First-principles data

Compound	Symmetry	Case	Functional	Remark	Result	lab value
chalcopyrite AgInSe2	I-42d	-	LAK	doubtful: it includes the strain energy of another functional's geometry	energy of formation -0.60 eV per atom	formation enthalpy = -241.8 kJ/mol
GaIn3Sb4	P-43m	-	DFT (PBE)	doubtful	transverse speed of sound in a polycrystal 1.662 km/s; elastic Debye temperature 169.9 K	-
O2Si	-	(10-10)-oriented film, film thickness ~7 Å	DFT (PBE)	-	ionization potential 7.37 eV	-
greenockite (CdS)	-	neutral Cd vacancy (V_Cd), supercell size: 36 atoms	DFT (PBE)	-	mean outward shift of the defect site's first shell of neighbours -0.034 Å; largest shift of a host atom 0.083 Å	-